Compound & Space group & Case & Functional & Ionization energy [eV] & experiment \\
\hline
(10-10)-oriented MgCd$_{2}$O$_{3}$ surface & P-3m1 & film 5.6 angstroms in thickness & DFT-LDA & 5.97 & - \\
(010)-oriented orthorhombic strontium fluoride surface & - & film 7.5 angstroms in thickness & DFT (PBE) & 7.25 & SrF2 (Fm-3m): ionisation energy 10.96 eV (printed as work function, Fermi energy plus half the gap) \\
(001)-oriented magnesium oxide surface & - & film 8.4 angstroms in thickness & PBE+D3(BJ) & 5.25 & MgO (Fm-3m): ionisation energy 9.1 eV (UPS) \\
(001)-oriented PtPdSe$_{2}$S$_{2}$ surface & P2$_{1}$/c & film 5.6 angstroms in thickness & DFT-LDA & 5.36 & - \\